HISS gives iron bismuth fluoride (FeBi2F8) (C2/m) a net magnetization of 0.36 μ_B/atom.
HSE06 gives a (101) slab of Sc-Zr-Ag compound Sc4ZrAg5 (P4/mmm) (film 9.9 angstroms in thickness) an E_vac − E_F of 3.55 eV.